Crystal, Space group, Case, Theory, Remark, Result
SiCl₃I* dissociation to SiCl₃* and I* on C54-phase TiSi₂(131) with mixed Si/Ti termination (indexed with a < b < c), -, -, RPBE//rev-vdW-DF2, not checked against measurements; an adsorbate has partly split, reaction energy (each species adsorbed separately) -1.38 eV
"(2×2)-O/Ru(0001) (0.25 ML, hcp hollow)", -, "C atom (in C13H17HfO; bonded to 3 H and O) of reacted Hf(MeCp)2Me(OMe) (split into C13H17HfO (on O) and CH3 (on Ru)), coverage 0.57 per nm²", r2SCAN ΔSCF on r2SCAN+rVV10 geometries, not checked against measurements; other products may be lower, "core-level C 1s binding-energy shift (relative to C bonded to 3 H and O in gaseous Hf(MeCp)2Me(OMe), after adding the adsorbate-free surface's work function) -0.52 eV; initial-state part of the C 1s shift (relative to C bonded to 3 H and O in gaseous Hf(MeCp)2Me(OMe), after adding the adsorbate-free surface's work function) 1.17 eV; final-state (screening) part of the C 1s shift (relative to C bonded to 3 H and O in gaseous Hf(MeCp)2Me(OMe), after adding the adsorbate-free surface's work function) -1.69 eV"
LaCl₃(101̄0) facet, -, "reaction La* + 3 Cl* + 3 HNMe2(g) → La vacancy + La(NMe2)3(g) + 3 HCl(g) at a top La atom (originally bonded to 8 Cl), 1.96 nm² cell", rev-vdW-DF2//r2SCAN+rVV10, r2SCAN+rVV10 missed its lab check on which materials etch, overall reaction energy per atom removed 8.62 eV
one Ar atom on free-standing monolayer 1H-WS2 with a vacancy of one W and three of its S neighbours (cut from the upper face), -, -, r2SCAN+rVV10, "the defect has reconstructed, with an atom moved to another site", zero-point correction to the energy relative to the free gas (at the transition state for passing through) 0.027 eV
CaF2, Fm-3m, "Na on Ca's site next to Na on Ca's site, in its lowest form at each charge", HSE06 hybrid DFT, the supercell may bias an open shell's anisotropy; not checked against measurements, "lowest principal value of the elastic dipole (positive if it expands the crystal) (charge -1, Fermi level at the valence band top) -0.3 eV; middle principal value of the elastic dipole (positive if it expands the crystal) (charge -1, Fermi level at the valence band top) 4.4 eV; highest principal value of the elastic dipole (positive if it expands the crystal) (charge -1, Fermi level at the valence band top) 4.6 eV"
reaction Al(CH₃)₃I* + ZrI₃* → Al(CH₃)₂I* + Zr(CH₃)I₃* on Al-terminated D023-ZrAl₃(110), -, -, harmonic transition-state theory on rev-vdW-DF2, "this method missed its lab check on barriers; the saddle is only one stage's, and another may be higher; the barrier may be too low, as DFT didn't follow the whole path; DFT didn't follow the whole path", "log10 of the backward rate constant in s⁻¹ (300 °C, per site at unit coverages) 4.2"
O vacancy near the nitrided SiO₂/4H-SiC interface (polar faces), -, "0.4 Å into the amorphous SiO2 from interface 1, the Si face, (0001), of 4H-SiC against nitrided SiO2, total charge +1, reaction: Si-H-Si → Si-Si + H on a nearby anion", r2SCAN + transition-state theory with a kT/h prefactor, one path at one site in one model; not checked against measurements, log10 of the zero-point-corrected forward rate per second (at 125 °C) -8.9; log10 of the zero-point-corrected forward rate per second (at 400 °C) 0.3; log10 of the zero-point-corrected reverse rate per second (at 125 °C) 0.4; log10 of the zero-point-corrected reverse rate per second (at 400 °C) 5.8
hydroxylated (101) face of α-cristobalite SiO₂ with 4.9 OH nm⁻² present as single silanols, -, "band of the Si-O stretch of O bonded to Hf and Si (mixed with the Hf-O stretch of O bonded to Hf and Si; one mode per cell) at the reacting site before the step O-HfCl3* + O → O-HfOCl2* + Cl (earlier: HfCl4 binds at O-H and loses Cl as HCl), 1.6 nm² cell", GGA-PBEsol, not checked against measurements, "infrared intensity (per cell, field normal to the surface) 360 km/mol"
AlF₃ (bulk), R-3c, etch reaction AlF3(s) + CF3COOH(g) → AlF2(CF3COO)(g) + HF(g), ωB97M-V//r2SCAN+rVV10, only r2SCAN+rVV10 has a lab check's verdict, overall reaction energy per atom removed 3.05 eV
bare α-Al2O3(0001), -, "reaction Ti(OiPr)4 → Ti(OiPr)3* + OiPr* (dissociative adsorption), 1.37 nm² cell", r2SCAN+rVV10, charges from the smooth valence density, total Bader charge of the atoms that came from the gas (with the products adsorbed) -0.38 e
ceria (CeO2), Fm-3m, Li on Ce's site, r2SCAN meta-GGA, this charge state isn't settled, "distance from the Li atom to its nearest neighbour, O (charge +3) 1.93 Å; displacement of the Li atom from the lattice site (charge +3) 0.81 Å"
Ga1 N1, -, "Fe-Be pair (Fe_Ga–Be_Ga), charge 0, spin 3, about C1 symmetry, nucleus: Fe with 4 N at 1.96 to 1.98 Å, part of the defect and with the most spin", r2SCAN on HSE06 geometries, a state with opposed spins is lower; not HSE06's ground state, net spin on the atom (in its Voronoi cell) 4.005 electrons
"hydroxylated m-HfO₂(1̄11) surface with terminal OH, bridging OH and H₂O coverages of 2.3, 2.3 and 2.3 nm⁻²", -, "C atom (bonded to 2 H, N and C; one of 4 alike) of intact adsorbed Hf(NEtMe)4, coverage 0.76 per nm²", r2SCAN+rVV10, "at best metastable, as a reacted form is lower; a bond of the surface opens", bond length C-H 1.10 Å; bond length C-N 1.46 Å; bond length C-C 1.52 Å; height above the adsorbate-free surface's top heavy atom 1.2 Å
diffusion of the interstitial F along the Σ7 (321)[-111] symmetric tilt grain boundary in CsCl-type RuAl, -, -, r2SCAN meta-GGA, not checked against measurements; some host atoms leave their sites in the lowest form, segregation energy from the same defect in bulk RuAl (negative if bound) -2.17 eV
amorphous In-Zn-O with In:Zn = 1:5, -, "O atom (bonded to 1 In and 3 Zn; 2.57 Å from the defect) at an O vacancy (charge +2; the missing O was bonded to 4 Zn; nearest metals Zn at 1.7 Å, Zn at 2.4 Å, Zn at 2.7 Å, Zn at 2.9 Å and In at 3.1 Å)", LAK on r2SCAN geometries, "such values missed their lab check; a learned potential made the glass; includes a lasting rearrangement of the glass; the sign means little, as η is near 1", quadrupole coupling C_Q of ¹⁷O -1.90 MHz
"4H-SiC(000-1), with one H on each top C atom", -, "etch step (*Si)3CH + Br(g) → (*Si)3C• + HBr(g) (Br• taking H), 0.98 nm² cell", r2SCAN+rVV10, not checked against measurements; on the hexagonally stacked one of this polytype's two terraces; without the halogen atom's spin-orbit coupling, reaction energy (from the separated reactants to the separated products) 0.37 eV